Computed values

Crystal & Case & Method & Remark & Result \\
\hline
H2(ads) → 2 H(ads) on Mo(321) covered with 5.4 SiCl nm⁻² & 1.11 nm² of surface per periodic cell & RPBE//rev-vdW-DF2 & the layer is metastable & apparent activation energy relative to the gas-phase reactant 0.07 eV; ETS(covered) − ETS(clean), both relative to the gas phase 0.32 eV \\
the reaction Al(C2H5)3* → Al(C2H5)2* + C2H5* on Al-terminated θ-CuAl2(001) precovered with 1.1 dmap per nm² & 1.83 nm² cell, dmap: 1-dimethylamino-2-propoxide & RPBE//rev-vdW-DF2 & the saddle has no imaginary mode on a rigid slab; the saddle is mainly another motion than the bond's breaking & apparent activation energy relative to the gas-phase reactant 0.48 eV \\
dissociation of adsorbed SiCl3CH3 to adsorbed CH3 and SiCl3 on Si-terminated HfSi(210) (lattice constants b < c < a) & - & RPBE//rev-vdW-DF2 & only an estimate, as no saddle converged & apparent activation energy relative to the gas-phase reactant 1.58 eV \\
surface reaction CH3F_ads → CH3_ads + F_ads on RhAl(110), Al/Rh termination & - & RPBE//rev-vdW-DF2 & - & apparent activation energy relative to the gas-phase reactant 0.95 eV \\
reaction N2H4* → NH2NH* + H* on Ru(0001) precovered with 0.6 cymene per nm² & 1.59 nm² cell, cymene: p-cymene & RPBE//rev-vdW-DF2 & any barrier to entering the layer is left out & apparent activation energy relative to the gas-phase reactant 0.30 eV \\
elementary step H2O* → OH* + H* on the Si termination of tetragonal MoSi2(112) at 12.1 nm⁻² O precoverage & 1.24 nm² of surface per periodic cell & optB88-vdW//rev-vdW-DF2 & the same calculation in rev-vdW-DF2 missed its lab check on clean surfaces' barriers; the layer has a lower arrangement that the search missed; the surface itself rearranges; may include a further rebuilding of the surface; any barrier to entering the layer is left out & apparent activation energy relative to the gas-phase reactant -0.58 eV \\
reaction Si2H6* → SiH3SiH2* + H* on Si-terminated CoSi2(111) precovered with 6.3 CH2CHCH2 per nm² & 1.12 nm² of surface per periodic cell & RPBE//rev-vdW-DF2 & the surface itself rearranges; the search may have missed a lower arrangement of the layer; the barrier may be too low, as DFT didn't follow the whole path; a lower path may have been missed & apparent activation energy relative to the gas-phase reactant 2.82 eV \\
BHF2(a) → BHF(a) + F(a) on the Rh(111) facet & - & optB88-vdW//rev-vdW-DF2 & the same calculation in rev-vdW-DF2 missed its lab check; only an estimate, as no saddle converged; a reactant or product has no intact minimum & apparent activation energy relative to the gas-phase reactant 0.16 eV \\
H2O2(a) → OOH(a) + H(a) on the W(110) facet & - & rev-vdW-DF2 & this method missed its lab check; probably too high; only an estimate, as no saddle converged; a reactant or product has no intact minimum & apparent activation energy relative to the gas-phase reactant -1.58 eV \\
the reaction SiH3I* → SiH2I* + H* on Ru/Si-terminated CsCl-type RuSi(110) & - & r2SCAN+rVV10//rev-vdW-DF2 & the same calculation in rev-vdW-DF2 missed its lab check; it probably has a faster way to split & apparent activation energy relative to the gas-phase reactant -1.59 eV \\
the reaction Si3H8* → SiH3SiH2SiH2* + H* on Ni/Si-terminated NiSi(010) (axes b < a < c) & - & optB88-vdW//rev-vdW-DF2 & the same calculation in rev-vdW-DF2 missed its lab check; the barrier may be too low, as DFT didn't follow the whole path & apparent activation energy relative to the gas-phase reactant -1.23 eV \\
SiH4(ads) → SiH3(ads) + H(ads) on C54 TiSi2(111) (Si termination, CH3CH(CH3)O precoverage 4.4 nm⁻²) & 1.36 nm² of surface per periodic cell & optB88-vdW//rev-vdW-DF2 & the same calculation in rev-vdW-DF2 missed its lab check on clean surfaces' barriers; the layer has a lower arrangement that the search missed; the surface itself rearranges; counts from the reactant's rearranged layer; the top may be too high, as its layer is in a higher form than the reactant's; the search may have missed a lower arrangement of the layer & apparent activation energy relative to the gas-phase reactant 0.67 eV \\
decomposition of adsorbed CH3OH to adsorbed CH3 and adsorbed OH on Ir(111) with 13.6 preadsorbed F atoms per nm² & 1.03 nm² of surface per periodic cell & rev-vdW-DF2 & this method missed its lab check on clean surfaces' barriers; any barrier to entering the layer is left out; only an estimate, as no saddle converged & apparent activation energy relative to the gas-phase reactant -0.66 eV \\
H elimination from adsorbed cyclo[CH2CH2CH2CH2CHCH] to adsorbed cyclo[CH2CH2CH2CHCHCH] plus adsorbed H on the Al-terminated Al3Ti(110) surface & - & RPBE//rev-vdW-DF2 & - & apparent activation energy relative to the gas-phase reactant 1.55 eV \\
H loss from Si3H8* to give SiH3SiHSiH3* and H* on the Si-terminated (210) facet of TiSi (axis convention b < c < a) & - & rev-vdW-DF2 & this method missed its lab check; it probably has a faster way to split & apparent activation energy relative to the gas-phase reactant -1.90 eV \\
CH3CH2CH3* → CH3CHCH3* + H* on the Si-terminated NiSi2(111) surface & - & RPBE//rev-vdW-DF2 & - & apparent activation energy relative to the gas-phase reactant 1.93 eV \\
CH3Cl(a) → CH3(a) + Cl(a) on the Ni(111) facet & - & RPBE//rev-vdW-DF2 & - & apparent activation energy relative to the gas-phase reactant 0.78 eV \\
the reaction Al(CH3CH(CH2)CH3)2(CH2CHCH2)* → Al(CH3CH(CH2)CH3)(CH2CHCH2)* + CH3CH(CH2)CH3* on Al/Co-terminated CoAl(110) & - & r2SCAN+rVV10//rev-vdW-DF2 & the same calculation in rev-vdW-DF2 missed its lab check; the slab's lower magnetic state isn't used & apparent activation energy relative to the gas-phase reactant -3.21 eV \\
reaction tmeda* → CH3N(CH2)CH2CH2N(CH3)CH3* + H* on Al/Ni-terminated NiAl(110) & tmeda: tetramethylethylenediamine & RPBE//rev-vdW-DF2 & - & apparent activation energy relative to the gas-phase reactant 1.60 eV \\
SiH3CH3* decomposition to CH3* + SiH3* on an Si-terminated PtSi(011) slab with axes labelled so that b < a < c & - & RPBE//rev-vdW-DF2 & - & apparent activation energy relative to the gas-phase reactant 1.71 eV \\
reaction Co(iPr-amd)2* → Co(CH3CH(CH3)NC(CH3)NC(CH3)CH3)(iPr-amd)* + H* on Co/Si-terminated CoSi(100) & iPr-amd: N,N'-diisopropylacetamidinate & optB88-vdW//rev-vdW-DF2 & the same calculation in rev-vdW-DF2 missed its lab check & apparent activation energy relative to the gas-phase reactant -3.60 eV \\